DFT results

hydroxylated monoclinic ZrO2(-111) surface bearing 4.5 bridging OH per nm², reaction O-H* + AlEt3 → O-AlEt2* + C2H6 (first ligand exchange), 1.33 nm² supercell by transition-state theory on r²SCAN+rVV10 (remark: this method missed its lab check on barriers) -> log10 of the rate constant of crossing the barrier in s⁻¹ (from the adsorbed state, 100 °C) 6.1, log10 of the rate constant of crossing the barrier in s⁻¹ (from the adsorbed state, 200 °C) 7.4, log10 of the rate constant of crossing the barrier in s⁻¹ (from the adsorbed state, 300 °C) 8.2, log10 of the rate constant of crossing the barrier in s⁻¹ (from the adsorbed state, 400 °C) 8.8
amorphous SiO2 with 4.1 × 10¹⁴ Si-CH3 groups/cm², etch step (*O)2Si(CH3)2 + HF(g) + H2O(g) → (*O)2SiF(CH3) + CH4(g) + H2O(g) (HF replacing CH3, with H2O as the proton's relay), 1.45 nm² slab cell, reaction at the Si with starting bonds of 1.64 and 1.65 Å to O and 1.84 and 1.85 Å to C, of which the 1.85 Å one is cleaved by transition-state theory on HSE06-D3(BJ)//r²SCAN+rVV10 (remark: r2SCAN+rVV10 missed its lab check on barriers; may include the release of crowding strain; one patch of a glass that a learned potential made; one site of one small amorphous model) -> log10 of the rate constant of crossing the barrier in s⁻¹ (from the adsorbed state, 25 °C) -27.4, log10 of the rate constant of crossing the barrier in s⁻¹ (from the adsorbed state, 250 °C) -11.3, log10 of the rate constant of crossing the barrier in s⁻¹ (from the adsorbed state, 600 °C) -2.7
amorphous InGaZnO4 generated with a cooling rate of 3 K/ps, Ga atom (with a share of the trapped electrons; neighbours O at 1.85, 1.90 and 1.90 Å; nearest metal Zn at 2.71 Å; 1.59 Å from the defect) at an O vacancy (charge 0; the missing O was bonded to 1 In, 1 Ga and 1 Zn; nearest metals Ga at 1.6 Å, Zn at 1.6 Å, In at 1.9 Å, Ga at 3.5 Å and Ga at 3.6 Å) by r²SCAN ΔSCF (remark: not checked against measurements; a learned potential made the glass) -> core-level Ga 2p binding-energy shift (relative to its element's mean in the defect-free film) -0.13 eV
CH2* → CH* + H* on Al/Cu-terminated θ-CuAl2(101) by rev-vdW-DF2 -> C-H distance in the transition state (breaking bond) 1.76 Å, magnitude of the transition state's imaginary frequency (rigid slab) 985 cm-1, net Bader charge on the adsorbate in the transition state -1.61 e, zero-point correction to the forward barrier -0.12 eV
Si3N4/Al0.25Ga0.75N system (polar Al0.25Ga0.75N orientations), N atom (bonded to 2 Al at 1.83 to 1.84 Å and 2 Ga at 1.91 to 2.20 Å; 2.5 Å from the defect's centre; 1.5 Å into the Al0.25Ga0.75N from the interface at the N face (000-1) of Al0.25Ga0.75N) at an N vacancy (charge -1; 3.3 Å into the Al0.25Ga0.75N from the interface at the N face (000-1) of Al0.25Ga0.75N) in a stack by HSE06 ΔSCF (remark: atoms' shifts narrowly missed their lab check; one small model of the interface) -> core-level N 1s binding-energy shift (relative to the mean line inside the Al0.25Ga0.75N without the defect) -1.41 eV
the aqueous oxidation of the Si-H bond of Si(GeH3)3-H (a cluster model of SiGe) by H2SO5, 3 further explicit waters, etchant at 1 mol/L, its parts already together, one-step oxidation by ωB97M-V/SMD//B3LYP-D4 (remark: this method missed its lab check; B3LYP-D4 and ωB97M-V disagree, so the saddle may be misplaced; probably too high, as this functional overestimates saddles with a long O-O bond) -> Gibbs energy barrier at 25 °C (largest rise from the reactants or any minimum reached first) 135.8 kJ/mol, log10 of the Eyring rate per bond in s⁻¹ (25 °C, 1 mol/L of preassociated etchant) -11.0
non-crystalline In–Ga–Zn oxide with [In]:[Ga]:[Zn] = 3:1:1, In atom (bonded to 6 O; 2.68 Å from the defect) at interstitial H (charge -1; as H on metal; nearest metals In at 1.8 Å, In at 2.3 Å, In at 2.7 Å, In at 3.0 Å and Ga at 3.2 Å) by LAK on r²SCAN geometries (remark: such values missed their lab check, which had only other elements; a learned potential made the glass; usually not the lowest form at this charge) -> quadrupole coupling C_Q of ¹¹⁵In 177 MHz
C1 Si1 in P6_3mc, P substituting for C at the Si-core vacancy-type Frank partial dislocation, 4H polytype, b = 1/4[0001], line direction ⟨11-20⟩, fault plane (0001), lowest-energy core found, one defect every 12.3 Å along the line by DFT-r2SCAN -> distance from P to its nearest atom (at the core, charge +1) 2.19 Å, Löwdin charge of P (at the core, charge +1) -0.12 e, distance of its best site from the core's centre (charge +1) 2.7 Å, excess Voronoi volume of its best site in the clean core (charge +1) 19.3 %